## amorphous Si50H27N13B10 at 1.971 g/cm³
r2SCAN+rVV10 results
remark: a learned potential made the glass
E-modulus: 77.3 GPa
average atomic coordination: 3.79
bond length averaged over all bonds: 2.115 Å
formation energy: -0.0614 eV/atom
scalar pressure: -0.86 GPa

## amorphous Si3N (2.422 g/cm3)
r2SCAN+rVV10 results
remark: a learned potential made the glass
E-modulus: 140 GPa
average atomic coordination: 3.72
bond length averaged over all bonds: 2.122 Å
formation energy: -0.267 eV/atom
scalar pressure: -2.1 GPa

## amorphous SiNH (atomic ratio Si:N:H = 49:21:30, 2.051 g/cm3)
r2SCAN+rVV10 results
remark: a learned potential made the glass
E-modulus: 77.6 GPa
bond length averaged over all bonds: 2.034 Å
formation energy: -0.283 eV/atom
scalar pressure: -0.22 GPa

## amorphous B0.77C0.23 (2.523 g/cm3)
r2SCAN+rVV10 results
remark: a learned potential made the glass
E-modulus: 412 GPa
average atomic coordination: 5.29
bond length averaged over all bonds: 1.735 Å
formation energy: 0.243 eV/atom
scalar pressure: -2.5 GPa

## amorphous Si58N33H9 at 2.258 g/cm³
r2SCAN+rVV10 results
remark: a learned potential made the glass
E-modulus: 119 GPa
average atomic coordination: 3.58
bond length averaged over all bonds: 2.004 Å
formation energy: -0.439 eV/atom
scalar pressure: -4.2 GPa

## amorphous C80H10Si10 at 3.136 g/cm³
r2SCAN+rVV10 results
remark: a learned potential made the glass
E-modulus: 568 GPa
average atomic coordination: 3.88
bond length averaged over all bonds: 1.620 Å
formation energy: 0.513 eV/atom
scalar pressure: 18 GPa

## amorphous silicon-carbon-nitrogen (67 at.% Si, 5 at.% C and 28 at.% N, 2.565 g/cm3)
r2SCAN+rVV10 results
remark: a learned potential made the glass
E-modulus: 158 GPa
average atomic coordination: 3.68
bond length averaged over all bonds: 2.049 Å
formation energy: -0.301 eV/atom
scalar pressure: -3.0 GPa

## amorphous C69H31 at 2.816 g/cm³
r2SCAN+rVV10 results
remark: a learned potential made the glass
E-modulus: 572 GPa
average atomic coordination: 3.80
bond length averaged over all bonds: 1.501 Å
formation energy: 0.345 eV/atom
scalar pressure: 33 GPa

## amorphous CH (atomic ratio C:H = 78:22, 3.020 g/cm3)
r2SCAN+rVV10 results
remark: a learned potential made the glass
E-modulus: 683 GPa
average atomic coordination: 3.79
bond length averaged over all bonds: 1.509 Å
formation energy: 0.450 eV/atom
scalar pressure: 29 GPa

## amorphous BCNH (atomic ratio B:C:N:H = 24:47:11:18, 2.426 g/cm3)
r2SCAN+rVV10 results
remark: a learned potential made the glass
E-modulus: 281 GPa
average atomic coordination: 3.45
bond length averaged over all bonds: 1.512 Å
formation energy: 0.0933 eV/atom
scalar pressure: 11 GPa

## amorphous SiH (atomic ratio Si:H = 68:32, 2.102 g/cm3)
r2SCAN+rVV10 results
remark: a learned potential made the glass
E-modulus: 80.0 GPa
average atomic coordination: 4.01
bond length averaged over all bonds: 2.333 Å
formation energy: 0.203 eV/atom
scalar pressure: 3.1 GPa

## amorphous Si64H23C8N5 at 2.295 g/cm³
r2SCAN+rVV10 results
remark: a learned potential made the glass
E-modulus: 109 GPa
average atomic coordination: 3.94
bond length averaged over all bonds: 2.226 Å
formation energy: 0.101 eV/atom
scalar pressure: 2.9 GPa

## amorphous BNH (atomic ratio B:N:H = 46:27:27, 2.744 g/cm3)
r2SCAN+rVV10 results
remark: a learned potential made the glass
E-modulus: 454 GPa
average atomic coordination: 4.35
bond length averaged over all bonds: 1.598 Å
formation energy: -0.355 eV/atom
scalar pressure: 30 GPa

## amorphous SiC:H (22 at.% Si, 64 at.% C and 14 at.% H, mass density 2.324 g cm⁻³)
r2SCAN+rVV10 results
remark: a learned potential made the glass
E-modulus: 181 GPa
average atomic coordination: 3.49
bond length averaged over all bonds: 1.715 Å
formation energy: 0.358 eV/atom
scalar pressure: 2.4 GPa

## amorphous silicon-boron-carbon-nitrogen (10 at.% Si, 40 at.% B, 42 at.% C and 8 at.% N, 2.921 g/cm3)
r2SCAN+rVV10 results
remark: a learned potential made the glass
E-modulus: 384 GPa
bond length averaged over all bonds: 1.660 Å
formation energy: 0.170 eV/atom
scalar pressure: 11 GPa

## amorphous silicon-carbon-nitrogen (59 at.% Si, 5 at.% C and 36 at.% N, 2.618 g/cm3)
r2SCAN+rVV10 results
remark: a learned potential made the glass
E-modulus: 173 GPa
average atomic coordination: 3.63
bond length averaged over all bonds: 1.965 Å
formation energy: -0.484 eV/atom
scalar pressure: -4.0 GPa

## amorphous silicon-carbon-nitrogen (44 at.% Si, 24 at.% C and 32 at.% N, 2.489 g/cm3)
r2SCAN+rVV10 results
remark: a learned potential made the glass
E-modulus: 197 GPa
average atomic coordination: 3.62
bond length averaged over all bonds: 1.858 Å
formation energy: -0.339 eV/atom
scalar pressure: -8.4 GPa

## amorphous SiC:H (21 at.% Si, 45 at.% C and 34 at.% H, mass density 2.309 g cm⁻³)
r2SCAN+rVV10 results
remark: a learned potential made the glass
E-modulus: 186 GPa
bond length averaged over all bonds: 1.800 Å
formation energy: 0.137 eV/atom
scalar pressure: 3.8 GPa

## amorphous silicon-nitrogen (48 at.% Si and 52 at.% N, 2.982 g/cm3)
r2SCAN+rVV10 results
remark: a learned potential made the glass
E-modulus: 248 GPa
average atomic coordination: 3.50
bond length averaged over all bonds: 1.814 Å
formation energy: -0.911 eV/atom
scalar pressure: -1.7 GPa

## amorphous SiC:H (20 at.% Si, 44 at.% C and 36 at.% H, mass density 1.624 g cm⁻³)
r2SCAN+rVV10 results
remark: a learned potential made the glass
E-modulus: 67.2 GPa
bond length averaged over all bonds: 1.802 Å
formation energy: 0.124 eV/atom
scalar pressure: -0.74 GPa